Simulation summary

Within r2SCAN+rVV10, an N atom (in C8H25N4Sn; bonded to 2 C and Sn, and to Hf of the surface) of reacted Sn(NMe2)4 (turned into C8H25N4Sn (with H from the slab, on Hf and N)) on monoclinic HfO2(001) after amination, with bridge-bonded NH2 at 3.8 nm⁻² and bridge-bonded OH at 3.8 nm⁻² (adsorbate coverage of 0.95 per nm²) (remark: the surface is metastable, as it has a lower form; other products may be lower) is found to have a bonded N–C distance of 1.47 Å, a bonded N–Sn distance of 2.13 Å, a N(adsorbate)-Hf(surface) bond distance of 2.80 Å and a height above the topmost non-hydrogen atom of the adsorbate-free surface of 1.3 Å.